| compound | symmetry | system | functional | remark | result |
|---|---|---|---|---|---|
| 4H-SiC | P6₃mc | F_C, on the hexagonal site of C, net spin 1 μB at charge 0 and 0 μB at charge -1, in a metastable form at charge 0 | HISS | this method missed its lab check | (−/0) level relative to the valence band maximum 3.35 eV; (−/0) level's depth below the conduction band minimum 0.33 eV |
| PbTiO₃ (perovskite) | - | (001) film at +3% biaxial strain, space group Pmc21, pseudocubic axes a ≤ b, single domain at 0 K and fixed strain | r2SCAN+rVV10 with PBEsol's Born charges and ε∞ | this method missed its lab check; functionals give different space groups; the cell is polar, so this may be a frozen ferroelectric's response | large-signal out-of-plane permittivity over ±1 MV/cm 90.9; induced polarization along the film normal at E = 1 MV/cm 7.96 μC/cm2; energy-storage density W at 1 MV/cm normal to the film 3.98 J/cm³ |